DFT (r2SCAN) predicts that LuNi2Sn2 (space group P2_1/m, #11) has a magnetization M of 0.00 μ_B/atom.
r2SCAN+rVV10 predicts that Rb4NbSbCl12 (space group P4/mmm, #123) has a magnetization M of 0.00 μ_B/atom.
r2SCAN+U predicts that Ba2CoSi2O7 (space group C2/c, #15) has a magnetization M of 0.00 μ_B/atom.
r2SCAN+rVV10 predicts that Rb4AuCl5 (space group C2/m, #12) has a magnetization M of 0.00 μ_B/atom.
DFT (r2SCAN) gives 1T-MnS2 (space group P-3m1) (remark: the magnetic order is undecided) a magnetization M of 1.00 μ_B/atom.
DFT (r2SCAN) gives LiAlSiI3Br5 (space group P2_13, #198) a magnetization M of 0.00 μ_B/atom.
r2SCAN+rVV10 predicts that ArNiF4 (space group P21/c) has a magnetization M of 0.16 μ_B/atom.
DFT (PBE) predicts that LiCrC (space group F-43m, #216) has a magnetization M of 0.63 μ_B/atom.
r2SCAN+rVV10 predicts that NaLiBe2As2 (space group P-3m1, #164) has a magnetization M of 0.00 μ_B/atom.
DFT (r2SCAN) predicts that Li4(PO4)F (space group P-1, #2) has a magnetization M of 0.00 μ_B/atom.
r2SCAN+rVV10 predicts that TiCl3 (space group C2/m) has a magnetization M of 0.00 μ_B/atom.
HSEsol predicts that defect chalcopyrite mercury gallium telluride has a magnetization M of 0.00 μ_B/atom.
DFT (PBE) gives NaMn3O6 (space group C2/m) a magnetization M of 0.80 μ_B/atom.
DFT (r2SCAN) predicts that CsRbTc2Br6 (space group Fm-3m, #225) has a magnetization M of 0.00 μ_B/atom.
DFT (PBE) predicts that Hf2TaVO6 (space group P-1, #2) has a magnetization M of 0.00 μ_B/atom.
DFT (r2SCAN) gives CaCoC (space group P42/mmc) a magnetization M of 0.00 μ_B/atom.
DFT (r2SCAN) predicts that Rb7Ba2Ni (space group C2/m, #12) has a magnetization M of 0.04 μ_B/atom.
DFT (r2SCAN) gives TlBiF4 (space group P-1) a magnetization M of 0.00 μ_B/atom.
DFT (PBE) gives GdO(OH) (space group P21/m) a magnetization M of 0.00 μ_B/atom.
HSEsol predicts that TlSe-type thallium indium diselenide has a magnetization M of 0.00 μ_B/atom.
DFT (PBE) predicts that Th2Ir3Si5 (space group Ibam, #72) has a magnetization M of 0.00 μ_B/atom.
r2SCAN+U predicts that akimotoite (magnesium metasilicate) (space group R-3, #148) has a magnetization M of 0.00 μ_B/atom.
DFT (r2SCAN) predicts that Pb2ZnWO6 (space group Fm-3m) has a magnetization M of 0.00 μ_B/atom.
DFT (PBE) predicts that RaZn2Si2 (space group I4/mmm) has a magnetization M of 0.00 μ_B/atom.
DFT (r2SCAN) gives Li2Ca2Ta3O10 (space group I4/mmm, #139) a magnetization M of 0.00 μ_B/atom.
DFT (r2SCAN) predicts that MgTi2Si2 (space group P4/mbm, #127) has a magnetization M of 0.00 μ_B/atom.
r2SCAN+rVV10 gives Sc2O2Se (space group P63/mmc) a magnetization M of 0.00 μ_B/atom.
DFT (r2SCAN) predicts that RbGeH3 (space group P21/m) has a magnetization M of 0.00 μ_B/atom.
DFT (PBE) gives LiFe2F6 (space group C2/m, #12) a magnetization M of 0.00 μ_B/atom.
DFT (r2SCAN) predicts that ScRh2Al (space group R-3m, #166) has a magnetization M of 0.00 μ_B/atom.
r2SCAN+rVV10 predicts that Sr2MnO3(OH) (space group P21) has a magnetization M of 0.00 μ_B/atom.
DFT (r2SCAN) gives Ta2WB2P2 (space group P6_3/mmc, #194) a magnetization M of 0.00 μ_B/atom.